Calculated properties

(011)-oriented Ba3SrMo4O16 surface (space group P1), terminated by 2 O, with 2 O and Ba2Mo2 beneath, from the bulk band edges | hybrid DFT (HSE06) | conduction band minimum below the vacuum level: 2.43 eV